We ran PBEsol+DMFT on VMn$_2$Ga(110) surface in Fm-3m, #225 (8.1-Å-thick slab) and found that its largest paramagnetic-state d-shell local moment at long times is 3.318 μ_B and its largest equal-time local magnetic moment of any d shell is 3.523 μ_B.